r2SCAN gives AgCu2S2O10 [#12] (at 2.5 GPa) (remark: doubtful: a label or description may not fit the structure that was computed) an a of 7.426 Å, a unit-cell parameter b of 6.424 Å, a unit cell dimension c of 7.846 Å, a calculated density of 4.455 g cm⁻³, an average nearest-neighbour interatomic distance of 1.564 Å and a minimum distance from Ag to its nearest neighbors of 2.196 Å.